[BEEF-vdW] Y2Pt2Ag (space group Immm), in the unit cell of Y2Pt2Cu: calculated band gap = 0.00 eV
[r2SCAN meta-GGA] Hg4Ag3 (space group I4/mmm): DOS within ~0.2 eV of EF = 0.297 states/eV per atom
[r2SCAN meta-GGA] MgZn4SSe4 (space group R3m), under an applied pressure of 3 GPa: a = 3.942 Å, lattice parameter c = 48.55 Å, crystal density = 4.831 g/cc, mean nearest-neighbour (NN) spacing = 2.395 Å, shortest center-to-vertex distance in the Zn coordination polyhedron = 2.303 Å, distance from Zn to its farthest first-shell neighbor = 2.425 Å
[DFT-LDA] BaLaZn2Si2 (space group C2/m): DOS within ~0.4 eV of EF = 0.541 states/eV per atom
[DFT-LDA] RbCuZnSe2 (space group Cmme): CBM effective mass = 0.23 m₀
[GGA-PBEsol] Li2AuSi (space group F-43m): DOS within ~0.2 eV of EF = 0.251 states/eV per atom, average Fermi velocity = 9.806 10⁵ m/s, unscreened plasma energy averaged over polarisation directions = 6.988 eV, bulk resistivity × MFP, directional mean = 10.32 10⁻¹⁶ Ω m²
[GGA-PBEsol] SrZrAu2Zn2 (space group P-3m1) (remark: doubtful): unscreened plasma frequency along c = 2.342 eV, c-axis resistivity scaling figure of merit (ρ0λ) = 38.15 10⁻¹⁶ Ω m²
[PET-OMat-S (machine-learned potential)] TaRhCoCu (space group F-43m): bulk elastic modulus = 220 GPa